{"formula": "TaNbO5", "sg": "Pmc21", "case": "neutral Ta-on-Nb antisite, 28-atom cell, from the pure elements", "xc": "RPBE", "remark": "doubtful: it includes the strain energy of another functional's geometry", "formation energy [eV]": -0.42}
{"formula": "GeSiO4", "sg": "P2_1", "case": "neutral O vacancy (site 4 of 4), 24-atom cell, chemical potentials of the pure elements", "xc": "DFT (PBE)", "remark": "doubtful: it includes the strain energy of another functional's geometry", "formation energy [eV]": 3.45}
{"formula": "rock-salt SrSe", "sg": "Fm-3m", "case": "neutral Sr vacancy, 32-atom cell, Se-rich", "xc": "PBE+D3(BJ)", "remark": "doubtful: it includes the strain energy of another functional's geometry", "formation energy [eV]": 2.94}
{"formula": "AgInS2", "sg": "Fdd2", "case": "neutral In self-interstitial, (110) biaxial strain ε = -1%, 32-atom cell, relative to the pure elements", "xc": "optB88-vdW", "remark": "doubtful: it includes the strain energy of another functional's geometry", "formation energy [eV]": 2.39}
{"formula": "GaAlInN3", "sg": "P3m1", "case": "neutral N self-interstitial, 24-atom cell, chemical potentials of the pure elements", "xc": "optB88-vdW", "remark": "doubtful: it includes the strain energy of another functional's geometry", "formation energy [eV]": 3.21}
{"formula": "cubic PdSe2", "case": "neutral Se-on-Pd antisite, 24-atom cell, Pd-rich growth conditions", "xc": "optB86b-vdW", "remark": "doubtful: it includes the strain energy of another functional's geometry", "formation energy [eV]": 2.19}
{"formula": "B6P5N", "sg": "Cm", "case": "neutral P vacancy (site 3 of 3), 36-atom cell, chemical potentials of the pure elements", "xc": "DFT (PBEsol)", "formation energy [eV]": 4.89}
{"formula": "InLiO", "sg": "P4/mmm", "case": "neutral O vacancy, (001) biaxial strain ε = -1.5% (indexed on the ordered crystal's axes), 24 atoms per cell, elemental reference states", "xc": "BLYP", "remark": "doubtful: it includes the strain energy of another functional's geometry", "formation energy [eV]": 1.78}
{"formula": "rhombohedral ZnIn2S4", "sg": "R3m", "case": "neutral In-on-Zn antisite, 28-atom cell, from the pure elements", "xc": "rev-vdW-DF2", "formation energy [eV]": 0.21}
{"formula": "MgZnO2", "sg": "R3m", "case": "neutral Mg vacancy (site 2 of 2), 32-atom cell, chemical potentials of the pure elements", "xc": "DFT (PBE)", "formation energy [eV]": 7.93}
{"formula": "Al4HfZrC5", "sg": "R3m", "case": "neutral C self-interstitial, 33-atom cell, chemical potentials of the pure elements", "xc": "RPBE", "remark": "doubtful: it includes the strain energy of another functional's geometry", "formation energy [eV]": 3.23}
{"formula": "Bi2ZrWO8", "sg": "C2", "case": "neutral O vacancy (site 1 of 4), 24-atom cell, from the pure elements", "xc": "DFT (PBEsol)", "remark": "doubtful", "formation energy [eV]": 4.52}
{"formula": "MgZn3O4", "sg": "Pm-3m", "case": "neutral Mg vacancy, 32-atom cell, chemical potentials of the pure elements", "xc": "DFT (PBE)", "remark": "doubtful: it includes the strain energy of another functional's geometry", "formation energy [eV]": 7.42}
{"formula": "Sn3GeO8", "sg": "C2/m", "case": "neutral O vacancy (site 1 of 3), 36-atom cell, chemical potentials of the pure elements", "xc": "MACE-MPA-0 (machine-learned potential)", "formation energy [eV]": 3.77}
{"formula": "NaLiBa6N2", "sg": "P-6m2", "case": "neutral N vacancy, 30-atom cell, chemical potentials of the pure elements", "xc": "SevenNet-l3i5 (machine-learned potential)", "formation energy [eV]": 1.57}
{"formula": "fluorite-type LuH2", "case": "neutral Lu vacancy, 24-atom cell, H-rich growth conditions", "xc": "PET-MAD-S 1.6 (machine-learned potential)", "formation energy [eV]": -0.17}
{"formula": "Ti2HfCN2", "sg": "P-3m1", "case": "neutral Hf vacancy, 24-atom cell, from the pure elements", "xc": "DFT (PBEsol)", "remark": "doubtful: it includes the strain energy of another functional's geometry", "formation energy [eV]": 3.86}
{"formula": "TaWMo2S8", "sg": "Pmm2", "case": "neutral Mo-on-S antisite (next to 2 Mo and 1 W), 24-atom cell, chemical potentials of the pure elements", "xc": "rVV10", "formation energy [eV]": 4.29}
{"formula": "GeSnO4", "sg": "Pmn2_1", "case": "neutral Sn-on-Ge antisite, 24-atom cell, chemical potentials of the pure elements", "xc": "DFT (PBEsol)", "formation energy [eV]": 0.11}
{"formula": "AlCu", "sg": "R-3m", "case": "neutral Al vacancy, 32-atom cell, Al-rich growth conditions", "xc": "PBE+D3(BJ)", "remark": "doubtful: it includes the strain energy of another functional's geometry", "formation energy [eV]": 1.45}
{"formula": "Co2HfSi2", "sg": "I4/mmm", "case": "neutral H interstitial defect, 25-atom cell, chemical potentials of the pure elements", "xc": "PET-OMat-S (machine-learned potential)", "formation energy [eV]": 0.64}
{"formula": "orthorhombic PtSi", "sg": "Pnma", "case": "neutral Pt self-interstitial, 32-atom cell, Si-rich growth conditions", "xc": "WC", "remark": "doubtful: it includes the strain energy of another functional's geometry", "formation energy [eV]": 2.89}
{"formula": "Ca2NI", "sg": "R-3m", "case": "neutral I vacancy, 28-atom cell, from the pure elements", "xc": "PET-OMat-S (machine-learned potential)", "formation energy [eV]": 2.71}
{"formula": "SiGe", "sg": "P3m1", "case": "neutral Ge vacancy (site 1 of 6), 36-atom cell, Si-rich growth conditions", "xc": "SCAN", "remark": "doubtful: it includes the strain energy of another functional's geometry", "formation energy [eV]": 4.07}